Calculated properties

- monoclinic Na₂ThNpN₄ [P2/m, #10]: r2SCAN largest spin moment within a sphere 1.12 μB
- orthorhombic Cr₅Fe [Cmmm, #65]: r2SCAN elastic constant (C11) 267 GPa, elastic constant (C12) 50.1 GPa, elastic constant (C13) 30.5 GPa, elastic constant (C22) 277 GPa, elastic constant (C23) 32.3 GPa, elastic constant (C33) 293 GPa
- orthorhombic Y₂Co [Pnma, #62]: r2SCAN resistivity times mean free path along worst axis 41.8 ×10⁻¹⁶ Ω m²
- hexagonal Ce₂Zn₁₇ [P6₃/mmc, #194]: r2SCAN net moment 0.00 μB/atom
- tetragonal NbCuSi [I4/mmm, #139]: r2SCAN plasma frequency 3.01 eV, rms Fermi velocity 4.98 ×10⁵ m/s, resistivity times mean free path 28.5 ×10⁻¹⁶ Ω m², lowest plasma frequency 2.95 eV, highest plasma frequency 3.04 eV, resistivity times mean free path along best axis 26.8 ×10⁻¹⁶ Ω m²
- monoclinic CsRb₂EuF₆ [C2/m, #12]: r2SCAN magnetisation 0.30 T
- orthorhombic Sm₃Rh [Pnma, #62]: r2SCAN elastic constant (C11) 90.4 GPa, elastic constant (C12) 36.3 GPa, elastic constant (C13) 39.9 GPa, elastic constant (C22) 68.6 GPa, elastic constant (C23) 36.1 GPa, elastic constant (C33) 71.4 GPa
- tetragonal AgTe₂Se [I4/mmm, #139]: r²SCAN+rVV10 unscreened plasma energy of free electrons 6.98 eV, least unscreened plasma energy over polarisations 6.41 eV, lowest plasmon 3.09 eV, width of clear window above plasmon 0.00 eV, plasmonic quality −ε1/ε2 at 633 nm 3.5, sunlight absorbed by an opaque piece 16 %